First-principles data

* PbBi3 (Im-3m): r2SCAN+rVV10 majority-minus-minority spin polarisation of the current 0.00 %, RMS Fermi velocity v_F,rms 13.50 10⁵ m/s, lowest plasma frequency ω_p along any direction 7.83 eV, resistivity–MFP product 11.6 10⁻¹⁶ Ω m², ρλ along the best axis 11.6 10⁻¹⁶ Ω m², resistivity scaling figure of merit ρ_0 × λ (worst axis) 11.6 10⁻¹⁶ Ω m²
* LuTe2 (P-3m1): DFT-r2SCAN majority-minus-minority spin polarisation of the current 0.00 %, lowest plasma frequency ω_p along any direction 3.48 eV, largest plasma energy ħω_p along any direction 4.29 eV, resistivity–MFP product 17.1 10⁻¹⁶ Ω m², ρλ along the best axis 15.3 10⁻¹⁶ Ω m², resistivity scaling figure of merit ρ_0 × λ (worst axis) 22.3 10⁻¹⁶ Ω m²
* Ge3Te4 (R-3m): DFT-r2SCAN majority-minus-minority spin polarisation of the current 0.00 %, lowest plasma frequency ω_p along any direction 3.90 eV, largest plasma energy ħω_p along any direction 4.73 eV, resistivity–MFP product 16.3 10⁻¹⁶ Ω m², ρλ along the best axis 15.1 10⁻¹⁶ Ω m², resistivity scaling figure of merit ρ_0 × λ (worst axis) 19.7 10⁻¹⁶ Ω m²
* HfF3 (Pm-3m): r2SCAN+rVV10 majority-minus-minority spin polarisation of the current 81 %, RMS Fermi velocity v_F,rms 4.26 10⁵ m/s, lowest plasma frequency ω_p along any direction 3.38 eV, resistivity–MFP product 18.6 10⁻¹⁶ Ω m², ρλ along the best axis 18.6 10⁻¹⁶ Ω m², resistivity scaling figure of merit ρ_0 × λ (worst axis) 18.6 10⁻¹⁶ Ω m²
* BaZnSi5 (Pnma): DFT-r2SCAN majority-minus-minority spin polarisation of the current 0.00 %, lowest plasma frequency ω_p along any direction 0.52 eV, largest plasma energy ħω_p along any direction 2.28 eV, resistivity–MFP product 99.9 10⁻¹⁶ Ω m², ρλ along the best axis 43.9 10⁻¹⁶ Ω m², resistivity scaling figure of merit ρ_0 × λ (worst axis) 593.5 10⁻¹⁶ Ω m²
* Heusler YPd2Sb: DFT-r2SCAN majority-minus-minority spin polarisation of the current 0.00 %, lowest plasma frequency ω_p along any direction 3.53 eV, largest plasma energy ħω_p along any direction 3.53 eV, resistivity–MFP product 23.7 10⁻¹⁶ Ω m², ρλ along the best axis 23.7 10⁻¹⁶ Ω m², resistivity scaling figure of merit ρ_0 × λ (worst axis) 23.7 10⁻¹⁶ Ω m²
* AuHgCd (P3m1): r2SCAN+rVV10 majority-minus-minority spin polarisation of the current 0.00 %, RMS Fermi velocity v_F,rms 12.33 10⁵ m/s, lowest plasma frequency ω_p along any direction 7.56 eV, resistivity–MFP product 10.2 10⁻¹⁶ Ω m², ρλ along the best axis 9.2 10⁻¹⁶ Ω m², resistivity scaling figure of merit ρ_0 × λ (worst axis) 10.8 10⁻¹⁶ Ω m²
* Ti2InN (P6_3/mmc): DFT-r2SCAN majority-minus-minority spin polarisation of the current 0.00 %, lowest plasma frequency ω_p along any direction 3.22 eV, largest plasma energy ħω_p along any direction 3.38 eV, resistivity–MFP product 17.2 10⁻¹⁶ Ω m², ρλ along the best axis 15.3 10⁻¹⁶ Ω m², resistivity scaling figure of merit ρ_0 × λ (worst axis) 18.3 10⁻¹⁶ Ω m²
* InSn4 (P6/mmm): DFT-r2SCAN majority-minus-minority spin polarisation of the current 0.00 %, lowest plasma frequency ω_p along any direction 7.86 eV, largest plasma energy ħω_p along any direction 9.49 eV, resistivity–MFP product 8.9 10⁻¹⁶ Ω m², ρλ along the best axis 7.9 10⁻¹⁶ Ω m², resistivity scaling figure of merit ρ_0 × λ (worst axis) 12.0 10⁻¹⁶ Ω m²
* InSnF6 (R-3): DFT-r2SCAN majority-minus-minority spin polarisation of the current 0.00 %, lowest plasma frequency ω_p along any direction 2.58 eV, largest plasma energy ħω_p along any direction 2.83 eV, resistivity–MFP product 33.5 10⁻¹⁶ Ω m², ρλ along the best axis 30.4 10⁻¹⁶ Ω m², resistivity scaling figure of merit ρ_0 × λ (worst axis) 35.3 10⁻¹⁶ Ω m²
* Ir4Si3As (Cmc2_1): DFT-r2SCAN majority-minus-minority spin polarisation of the current 0.00 %, lowest plasma frequency ω_p along any direction 1.64 eV, largest plasma energy ħω_p along any direction 5.21 eV, resistivity–MFP product 28.5 10⁻¹⁶ Ω m², ρλ along the best axis 12.9 10⁻¹⁶ Ω m², resistivity scaling figure of merit ρ_0 × λ (worst axis) 73.3 10⁻¹⁶ Ω m²
* PtAu4 (R-3m): DFT-r2SCAN majority-minus-minority spin polarisation of the current 0.00 %, lowest plasma frequency ω_p along any direction 6.79 eV, largest plasma energy ħω_p along any direction 7.65 eV, resistivity–MFP product 9.3 10⁻¹⁶ Ω m², ρλ along the best axis 8.4 10⁻¹⁶ Ω m², resistivity scaling figure of merit ρ_0 × λ (worst axis) 12.0 10⁻¹⁶ Ω m²
* NbO2 (P21/c): r2SCAN+rVV10 majority-minus-minority spin polarisation of the current 0.00 %, RMS Fermi velocity v_F,rms 2.72 10⁵ m/s, lowest plasma frequency ω_p along any direction 2.08 eV, resistivity–MFP product 22.5 10⁻¹⁶ Ω m², ρλ along the best axis 19.4 10⁻¹⁶ Ω m², resistivity scaling figure of merit ρ_0 × λ (worst axis) 28.1 10⁻¹⁶ Ω m²
* W3Mo (Fm-3m): DFT-r2SCAN majority-minus-minority spin polarisation of the current 0.00 %, lowest plasma frequency ω_p along any direction 7.18 eV, largest plasma energy ħω_p along any direction 7.18 eV, resistivity–MFP product 8.9 10⁻¹⁶ Ω m², ρλ along the best axis 8.9 10⁻¹⁶ Ω m², resistivity scaling figure of merit ρ_0 × λ (worst axis) 8.9 10⁻¹⁶ Ω m²
* KW3Te3 (P6_3/m): r2SCAN+rVV10 majority-minus-minority spin polarisation of the current 0.00 %, RMS Fermi velocity v_F,rms 4.20 10⁵ m/s, lowest plasma frequency ω_p along any direction 0.16 eV, resistivity–MFP product 113.9 10⁻¹⁶ Ω m², ρλ along the best axis 39.5 10⁻¹⁶ Ω m², plasma frequency for light polarized along a 0.16 eV
* V3B2 (P4/mbm): DFT-r2SCAN majority-minus-minority spin polarisation of the current 0.00 %, lowest plasma frequency ω_p along any direction 3.65 eV, largest plasma energy ħω_p along any direction 4.66 eV, resistivity–MFP product 14.1 10⁻¹⁶ Ω m², ρλ along the best axis 10.7 10⁻¹⁶ Ω m², resistivity scaling figure of merit ρ_0 × λ (worst axis) 16.7 10⁻¹⁶ Ω m²
* CaZr3S6 (C2/m): r2SCAN+rVV10 majority-minus-minority spin polarisation of the current 0.00 %, RMS Fermi velocity v_F,rms 5.26 10⁵ m/s, lowest plasma frequency ω_p along any direction 1.42 eV, resistivity–MFP product 21.8 10⁻¹⁶ Ω m², ρλ along the best axis 15.0 10⁻¹⁶ Ω m², resistivity scaling figure of merit ρ_0 × λ (worst axis) 123.5 10⁻¹⁶ Ω m²
* L12 AgAu3 (Pm-3m): DFT-r2SCAN majority-minus-minority spin polarisation of the current 0.00 %, lowest plasma frequency ω_p along any direction 8.53 eV, largest plasma energy ħω_p along any direction 8.53 eV, resistivity–MFP product 9.6 10⁻¹⁶ Ω m², ρλ along the best axis 9.6 10⁻¹⁶ Ω m², resistivity scaling figure of merit ρ_0 × λ (worst axis) 9.6 10⁻¹⁶ Ω m²
* K4Sn3Nb8O24 (R3m): DFT-r2SCAN majority-minus-minority spin polarisation of the current 0.00 %, lowest plasma frequency ω_p along any direction 2.35 eV, largest plasma energy ħω_p along any direction 2.36 eV, resistivity–MFP product 33.6 10⁻¹⁶ Ω m², ρλ along the best axis 33.5 10⁻¹⁶ Ω m², resistivity scaling figure of merit ρ_0 × λ (worst axis) 33.8 10⁻¹⁶ Ω m²
* In2BiSe (I4_1/amd): r2SCAN+rVV10 majority-minus-minority spin polarisation of the current 0.00 %, RMS Fermi velocity v_F,rms 9.58 10⁵ m/s, lowest plasma frequency ω_p along any direction 4.72 eV, resistivity–MFP product 19.6 10⁻¹⁶ Ω m², ρλ along the best axis 18.0 10⁻¹⁶ Ω m², resistivity scaling figure of merit ρ_0 × λ (worst axis) 23.9 10⁻¹⁶ Ω m²
* Na3CaNb4O12 (Pm): r2SCAN+rVV10 majority-minus-minority spin polarisation of the current 0.00 %, RMS Fermi velocity v_F,rms 4.48 10⁵ m/s, lowest plasma frequency ω_p along any direction 2.64 eV, resistivity–MFP product 28.6 10⁻¹⁶ Ω m², ρλ along the best axis 27.0 10⁻¹⁶ Ω m², resistivity scaling figure of merit ρ_0 × λ (worst axis) 30.8 10⁻¹⁶ Ω m²
* MoO2F (P4/mmm): r2SCAN+rVV10 majority-minus-minority spin polarisation of the current 0.00 %, RMS Fermi velocity v_F,rms 8.17 10⁵ m/s, lowest plasma frequency ω_p along any direction 0.22 eV, resistivity–MFP product 20.0 10⁻¹⁶ Ω m², ρλ along the best axis 13.3 10⁻¹⁶ Ω m², plasma frequency for light polarized along a 5.49 eV
* AuCu3-type MgPd3: DFT-r2SCAN majority-minus-minority spin polarisation of the current 0.00 %, lowest plasma frequency ω_p along any direction 5.98 eV, largest plasma energy ħω_p along any direction 5.98 eV, resistivity–MFP product 8.3 10⁻¹⁶ Ω m², ρλ along the best axis 8.3 10⁻¹⁶ Ω m², resistivity scaling figure of merit ρ_0 × λ (worst axis) 8.3 10⁻¹⁶ Ω m²
* Ta3NbC4 (Pm-3m): DFT-r2SCAN majority-minus-minority spin polarisation of the current 0.00 %, lowest plasma frequency ω_p along any direction 7.94 eV, largest plasma energy ħω_p along any direction 7.94 eV, resistivity–MFP product 7.3 10⁻¹⁶ Ω m², ρλ along the best axis 7.3 10⁻¹⁶ Ω m², resistivity scaling figure of merit ρ_0 × λ (worst axis) 7.3 10⁻¹⁶ Ω m²